Calculated properties

We ran RPBE//rev-vdW-DF2 on RhF6* dissociation to RhF5* and F* on the Al/Rh-terminated RhAl(110) surface with 15.8 preadsorbed Rh atoms per nm² (1.01 nm² surface supercell) (remark: the surface itself rearranges; the program warned about an electronic state) and found that its forward barrier Ea,fwd, referenced to the adsorbed reactant is 0.68 eV.